Within r²SCAN ΔSCF on r²SCAN+rVV10 geometries, a Mg atom (in C5H5Mg; bonded to 3 C, and to 3 O of the surface) of reacted MgCp2 (split into C5H5Mg (on O and Zn) and C5H5 (on In)) on bare amorphous InGaZnO4 (coverage 0.86 per nm²) (remark: its lab check passed, but had no case like this; one small patch, and a learned potential made the glass; its calibration, in a metal, may not carry over; other products may be lower) is found to have a Mg 2p3/2 BE (vs. E$_{vac}$ of the adsorbate-free surface, one-point calibration to experiment) of 56.07 eV.

A surface Mg atom (bonded to 5 O; 2.2 Å below the adsorbate-free surface's top heavy atom) beside intact adsorbed Si2Cl6 on clean MgO(100) (surface concentration Γ = 0.71 nm⁻²) was studied in HSE06 ΔSCF on r²SCAN+rVV10 geometries (remark: its lab check passed, but had no case like this; its calibration, in a metal, may not carry over; a bond of the surface opens), where its Mg 2p3/2 BE (vs. E$_{vac}$ of the adsorbate-free surface, one-point calibration to experiment) equals 53.63 eV.

A Mg atom (bonded to 6 C, and to 2 O of the surface) of intact adsorbed MgCp2 on amorphous HfO2 with 6.7 OH per nm² (coverage 0.84 per nm²) was studied in r²SCAN ΔSCF on r²SCAN+rVV10 geometries (remark: its lab check passed, but had no case like this; one small patch, and a learned potential made the glass; partly dissociated, with a bond stretched by over 18%; its calibration, in a metal, may not carry over), where its Mg 2p3/2 BE (vs. E$_{vac}$ of the adsorbate-free surface, one-point calibration to experiment) equals 54.64 eV.

A Mg atom (bonded to 5 C, and to 2 O of the surface) of intact adsorbed MgCp2 on hydroxylated α-Al$_{2}$O$_{3}$(0001) surface with 15.3 bridging OH groups per nm² (surface concentration Γ = 0.73 nm⁻²) was studied in HSE06 ΔSCF on r²SCAN+rVV10 geometries (remark: its lab check passed, but had no case like this; partly dissociated, with a bond stretched by over 18%; its calibration, in a metal, may not carry over), where its Mg 2p3/2 BE (vs. E$_{vac}$ of the adsorbate-free surface, one-point calibration to experiment) equals 55.27 eV.

Within PBEsol ΔSCF on r²SCAN+rVV10 geometries, a Mg atom (bonded to 3 C, and to Co and Si of the surface) of intact adsorbed MgCp2 on pristine CoSi$_{2}$(111) terminated by a complete Si–Co–Si triple layer (surface concentration Γ = 0.91 nm⁻²) (remark: its lab check passed, but had no case like this; partly dissociated, with a bond stretched by over 18%; its calibration, in a metal, may not carry over) is found to have a binding energy of the Mg 2p3/2 photoemission line (zero at the Fermi level, calibrated using one measured line) of 50.39 eV.

A Mg atom (in C5H5Mg; bonded to 5 C, and to 3 Rh of the surface) of reacted MgCp2 (split into C5H5Mg (on Rh) and C5H5 (on Rh)) on clean Rh(111) surface (surface concentration Γ = 1.01 nm⁻²) was studied in r²SCAN ΔSCF on r²SCAN+rVV10 geometries (remark: its lab check passed, but had no case like this; its calibration, in a metal, may not carry over; other products may be lower), where its binding energy of the Mg 2p3/2 photoemission line (zero at the Fermi level, calibrated using one measured line) equals 49.49 eV.